The neutral S self-interstitial in P3 S1 Sc8 Te3 (R-3m, no. 166) (30-atom host supercell, chemical potentials taken from the elemental phases) was studied in HSE06 (remark: doubtful: it includes the strain energy of another functional's geometry), where its formation energy equals -4.49 eV.
A neutral Ba vacancy in Ba2CaPd3Bi4 (P-4m2) (30-atom cell, from the pure elements) was studied in HSE06 (remark: doubtful: it includes the strain energy of another functional's geometry), where its formation energy equals 3.89 eV.
A neutral Y vacancy (site 1 of 2) in YScN2 (Pmmm) (24-atom cell, from the pure elements) was studied in r²SCAN, where its formation energy equals 9.53 eV.
Within HSE06, a neutral O monovacancy (5-fold site) in O6 Sb1 Sc1 Sr2 (C2/m, no. 12) (30-atom host supercell, chemical potentials taken from the elemental phases) (remark: doubtful: it includes the strain energy of another functional's geometry) is found to have a formation energy of 4.38 eV.
A neutral Al vacancy in CrAl (P4/nmm) (32-atom cell, Al-rich) was studied in HSE06 (remark: doubtful: it includes the strain energy of another functional's geometry), where its formation energy equals 2.66 eV.
Within TPSS, a neutral Rh-on-Al antisite defect (site 5 of 6) in Al6 Ir3 Rh1 (P3m1, no. 156) (30-atom host supercell, chemical potentials taken from the elemental phases) (remark: doubtful: it includes the strain energy of another functional's geometry) is found to have a formation energy of 2.15 eV.
A neutral As monovacancy in As1 B2 P1 (P-4m2, no. 115) (32-atom host supercell, chemical potentials taken from the elemental phases) was studied in PBEsol+D3 (remark: doubtful: it includes the strain energy of another functional's geometry), where its formation energy equals 5.59 eV.
A neutral Ga-on-As antisite (site 4 of 4) in GaAl3As4 (P3m1) (32-atom cell, from the pure elements) was studied in HSE06 (remark: doubtful: it includes the strain energy of another functional's geometry), where its formation energy equals 3.42 eV.
Within vdW-DF2, the neutral O interstitial in Ni7 Zn1 (Fm-3m, no. 225) (Ni-rich limit, 32-atom supercell) (remark: doubtful: it includes the strain energy of another functional's geometry) is found to have a formation energy of 1.33 eV.
A neutral W-on-Mo antisite defect in Mo3 W1 (Pm-3n, no. 223) (W-rich limit, 32-atom supercell) was studied in r2SCAN+SOC (remark: doubtful: it includes the strain energy of another functional's geometry), where its formation energy equals 0.14 eV.
Within r²SCAN, the neutral P self-interstitial in P1 S2 Y3 (P-3m1, no. 164) (24-atom host supercell, chemical potentials taken from the elemental phases) is found to have a formation energy of 2.49 eV.
The neutral H interstitial in Al4 As4 In1 P1 (Imm2, no. 44) (50-atom host supercell, chemical potentials taken from the elemental phases) was studied in MACE-MPA-0 (machine-learned potential), where its formation energy equals 1.08 eV.
Within rVV10, a neutral S monovacancy in S1 Se3 W2 (Pmm2, no. 25) (24-atom host supercell, chemical potentials taken from the elemental phases) is found to have a formation energy of 3.44 eV.
Within GGA-PBEsol, a neutral Pu monovacancy in Ni2 Pu1 Si2 (I4/mmm, no. 139) (40-atom host supercell, chemical potentials taken from the elemental phases) is found to have a formation energy of 4.27 eV.
Within rev-vdW-DF2, a neutral Al monovacancy (12-fold site) in Al5 Co1 Sc1 (P4/mmm, no. 123) (28-atom host supercell, chemical potentials taken from the elemental phases) (remark: doubtful: it includes the strain energy of another functional's geometry) is found to have a formation energy of 1.86 eV.
Within r²SCAN, a neutral Sb monovacancy (site 1 of 7) in Ga5 In2 Sb7 (R3m, no. 160) (42-atom host supercell, chemical potentials taken from the elemental phases) (remark: doubtful) is found to have a formation energy of 3.26 eV.